ordered Ga$_{0.75}$Al$_{0.25}$P$_{0.25}$Sb$_{0.75}$ (Cm), (010)-plane biaxial strain: +2% by PET-OMat-S (machine-learned potential) -> min. optical phonon freq. at Γ (imag. as negative) 48.18 1/cm
Sr2BiCl2 (I4/mmm) by AM05 -> electronic density of states near the Fermi level (within about 0.2 eV) 0.245 states/eV per atom